Al$_2$VTi$_3$N$_2$ in P$\bar{3}$m1, P$\bar{3}$m1 configuration, 0% heteroatomic pairs by rSCAN (remark: doubtful: it includes the strain energy of another functional's geometry) → ΔH$_f$ -1.21 eV per atom
Al$_2$Ga$_4$Ca$_3$ in C2/m by PET-MAD-S 1.6 (machine-learned potential) → ΔH$_f$ -0.51 eV per atom
Pt$_2$Sn$_2$VTe$_{10}$ in P$\bar{3}$m1 by r2SCAN+D3(BJ) (remark: doubtful: it includes the strain energy of another functional's geometry) → ΔH$_f$ -0.30 eV per atom
Pd$_5$Fe in R32 by RPA@PBEsol (remark: doubtful: it includes the strain energy of another functional's geometry) → ΔH$_f$ -0.13 eV per atom
CuRuI6 in C2/m by PET-MAD-S 1.6 (machine-learned potential) (remark: doubtful: it includes the strain energy of another functional's geometry) → ΔH$_f$ -0.26 eV per atom
Ga$_4$N$_2$PAs in P3m1, P3m1 configuration, 30% heteroatomic pairs by PBEsol → ΔH$_f$ -0.19 eV per atom
SnPbS$_2$ in Amm2 by MACE-MPA-0 (machine-learned potential) (remark: doubtful: it includes the strain energy of another functional's geometry) → ΔH$_f$ -0.46 eV per atom
Cd$_3$SbCl$_3$ in Pm$\bar{3}$m by PET-OMat-S (machine-learned potential) → ΔH$_f$ -0.74 eV per atom
HgCaAs in C2/m by PBEsol+D3 → ΔH$_f$ -0.87 eV per atom
ordered HfSe$_{1.25}$S$_{0.75}$ in Pm, Pm configuration, 50% heteroatomic pairs by optB86b-vdW (remark: doubtful: it includes the strain energy of another functional's geometry) → ΔH$_f$ -1.49 eV per atom
Mo$_2$Al$_3$Nb$_4$ in P$\bar{3}$m1 by PBEsol → ΔH$_f$ -0.10 eV per atom
Zn$_3$Cd$_3$S$_2$Te$_4$ in P3m1 by LDA (remark: doubtful: it includes the strain energy of another functional's geometry) → ΔH$_f$ -0.43 eV per atom